Task: estimate the HSE result for cubic sodium hexafluorotantalate [#225] (+3% biaxial strain in the (111) plane, other dimensions held).
Answer: computed energy band gap 8.58 eV

Task: estimate the vdW-DF3-opt1 result for TeAsI [C2/m].
Answer: incompressibility 24 GPa

Task: estimate the LDA result for hexagonal ScInS2 [#194] (+1% biaxial strain in the (10-10) plane).
Answer: harmonic average of the effective mass of holes over crystal directions 0.291 m_0

Q: What does PET-OMAD-S (machine-learned potential) give for In5N2Sb3 [Imm2]?
A: The Hill-averaged shear modulus GH is 21.24 GPa, the polycrystalline Young's modulus (Hill) is 57.12 GPa, the Hill-averaged Poisson ratio is 0.345, the longitudinal wave velocity of the polycrystalline aggregate is 3.750 km s⁻¹, the transverse acoustic velocity vT in polycrystalline form is 1.825 km s⁻¹ and the Debye temperature from elastic constants is 208.2 K.

Q: What does LAK give for tetragonal Ra2SH2 [#139]?
A: The formation energy per atom is -1.17 eV/atom.

Task: estimate the HSE result for cubic NbRhCoCu [#216] (remark: without LO-TO splitting).
Answer: highest phonon wavenumber at q = 0 (without LO–TO splitting) 232 1/cm

Task: estimate the r²SCAN result for FeCoMn [Pnma] (-1% uniaxial strain along [010]).
Answer: longest Fe bond length in the first coordination shell 2.464 Å and average lateral strain 0.236 %

Task: estimate the BEEF-vdW result for tetragonal cesium lead bromide [#127] (+1.2% biaxial strain in the (001) plane).
Answer: me* 0.25 m_0

Q: What does HSE12s+SOC give for Ta2AlC MAX phase [P63/mmc] (at 5 GPa)?
A: The density of states N(E) averaged over approximately EF ± 0.2 eV is 0.298 states/eV per atom.

Task: estimate the TASK result for CaGa2Se2Te2 [Cccm] (+2.4% biaxial strain in the (001) plane).
Answer: computed energy band gap 1.80 eV

Task: estimate the SevenNet-0 (machine-learned potential) result for orthorhombic Ni3AgCuIn3 [#25] (remark: doubtful: it relaxed to a cell whose proportions differ from the given one's by over 8%).
Answer: average volume per atom 16.3 Å^3/atom

Task: estimate the PBEsol+DMFT result for Ti2SnSe6 [P-31m] (at 1 GPa).
Answer: largest paramagnetic-state d-shell local moment at long times 0.054 Bohr magnetons, largest instantaneous d-shell magnetic moment 1.450 Bohr magnetons and quasiparticle mass enhancement 1/Z 1.064

Q: What does HSE give for orthorhombic Cs2MgPb [#63]?
A: The average volume per atom is 49.6 Å^3/atom.

Task: estimate the GGA-PBEsol result for rhombohedral CoAg [#166].
Answer: density of states N(E) averaged over approximately EF ± 0.2 eV 1.143 states/eV per atom, average vF 3.182 10⁵ m/s, spin polarization P close to the Fermi level -74.59 %, maximum site-projected spin moment 1.756 Bohr magnetons, volumetric magnetocrystalline anisotropy Kmc (positive for easy axis, negative for easy plane) -1.163 MJ/m³ and local orbital moment on the most magnetic species 0.094 Bohr magnetons

Task: estimate the r²SCAN result for orthorhombic aluminum tetraoxycarbide [#36] (-1% uniaxial strain along [100]).
Answer: strong-absorption onset (α = 10 μm⁻¹) 5.689 eV, optical reflectivity at a wavelength of 589 nm 8.286 %, n at 589 nm 1.808, extinction coefficient at 589 nm 0.000, n at 193 nm 2.285 and extinction coefficient at 193 nm 0.382
Experimentally, unstrained Al4CO4 (orthorhombic) has a refractive index of 2.01 (at 589 nm, greatest principal value).

Q: What does B1WC give for tetragonal Ge2Sn2Se3Te [#99]?
A: The computed direct band gap is 0.774 eV.

Task: estimate the HSE result for NiAs-type IrSn [#194].
Answer: density of states N(E) averaged over approximately EF ± 0.2 eV 0.284 states/eV per atom and average vF 10.34 10⁵ m/s

Q: What does r²SCAN give for La2NiGa10 [I4/mmm] (+1% biaxial strain in the (100) plane)?
A: The density of states N(E) averaged over approximately EF ± 0.4 eV is 0.245 states/eV per atom and the average of the two in-plane principal stresses (tension taken as positive) is 1.004 GPa.

Q: What does GGA-PBEsol give for Pb2MgSe3 [Immm] (+2% biaxial strain in the (001) plane) (remark: doubtful)?
A: The me* is 0.18 m_0.

Q: What does PBEsol+D3 give for Cd6S2Se3Te [Pm] (+0.8% uniaxial strain along [001])?
A: The me* is 0.06 m_0.

Task: estimate the HSE result for trigonal In3AsSb2 [#164] (P-3m1 order with 17% unlike pairs) (remark: doubtful: it includes the strain energy of another functional's geometry).
Answer: configurational energy relative to the ordered P-3m1 structure containing 33% unlike pairs -1.141 meV/atom

Q: What does r²SCAN give for monoclinic La6GeTe3S2 [#12] (+2.4% uniaxial strain along [010])?
A: The longest La bond length in the first coordination shell is 3.297 Å and the average lateral strain is -0.730 %.

Task: estimate the PET-OMat-S (machine-learned potential) result for trigonal Nb3Mn8Zn [#156].
Answer: elastic tensor component C44 62.77 GPa, Hill-averaged Poisson ratio 0.352, longitudinal wave velocity of the polycrystalline aggregate 5.700 km s⁻¹, transverse acoustic velocity vT in polycrystalline form 2.722 km s⁻¹ and Debye temperature from elastic constants 388.6 K

Q: What does PET-OMat-S (machine-learned potential) give for tetragonal NbCo3Zn2 [#123] (remark: without LO-TO splitting)?
A: The highest phonon wavenumber at q = 0 (without LO–TO splitting) is 238 1/cm.